Simulation summary

[DFT (PBEsol)] MnCo (P4/mmm, #123): net magnetization = 0.0 μ_B/atom
[vdW-DF-cx] Lu₂Sc₂O₄(OH)₂Se (R3m, #160): net magnetization = 0.0 μ_B/atom
[HSE06 hybrid DFT] Ca₁₀(AsO₄)₆(O₂) (P3̄, #147): net magnetization = 0.0 μ_B/atom
[r2SCAN+rVV10] ScHfAsP (R3m, #160): net magnetization = 0.0 μ_B/atom
[r2SCAN+rVV10] LiNbSeS (Pnma, #62): net magnetization = 0.0 μ_B/atom
[r2SCAN meta-GGA] Hf₂Nb₃AlGeSi₂ (Pnma, #62): net magnetization = 0.0 μ_B/atom
[r2SCAN meta-GGA] InTe (P6̄2c, #190): net magnetization = 0.0 μ_B/atom
[r2SCAN meta-GGA] Hf6Ge7Se7 (I4/mmm): net magnetization = 0.0 μ_B/atom
[r2SCAN meta-GGA] YCuSe₂ (Pnma, #62): net magnetization = 0.0 μ_B/atom
[r2SCAN+rVV10] Cs₄Hf₅O₁₂ (P3̄m1, #164): net magnetization = 0.0 μ_B/atom
[r2SCAN meta-GGA] ScNi₃ (P6₃/mmc, #194) (remark: the magnetic order is undecided): net magnetization = 0.1 μ_B/atom
[r2SCAN meta-GGA] ZrTiMnAl3 (P63mc): net magnetization = 0.0 μ_B/atom
[r2SCAN+rVV10] Be₂SnGe₂As₂Te (P4̄m2, #115): net magnetization = 0.0 μ_B/atom
[r2SCAN meta-GGA] RbZr₁₀O₄N₈ (P2/m, #10): net magnetization = 0.0 μ_B/atom
[r2SCAN+D4] Li₅BiTe (P6₃/mmc, #194): net magnetization = 0.0 μ_B/atom
[r2SCAN meta-GGA] In₂Zr₆P₃S₆ (P6₃/m, #176): net magnetization = 0.0 μ_B/atom
[r2SCAN meta-GGA] Cu₂WO₄ (Cmc2₁, #36): net magnetization = 0.0 μ_B/atom
[r2SCAN meta-GGA] Mg11Fe4O15 (Immm): net magnetization = 0.0 μ_B/atom
[DFT (PBEsol)] Mo₃Ir (Pm3̄n, #223): net magnetization = 0.0 μ_B/atom
[r2SCAN meta-GGA] ReO3-type AlF₃: net magnetization = 0.0 μ_B/atom
[r2SCAN meta-GGA] Ti2ReSi (Fm-3m): net magnetization = 0.0 μ_B/atom
[r2SCAN meta-GGA] Ba2IrO4 (I4/mmm) (remark: the magnetic order is undecided): net magnetization = 0.1 μ_B/atom
[r2SCAN meta-GGA] Na3Y4CuSe2S6 (Cm): net magnetization = 0.0 μ_B/atom
[r2SCAN meta-GGA] CaAlGeN₃ (P2₁, #4): net magnetization = 0.0 μ_B/atom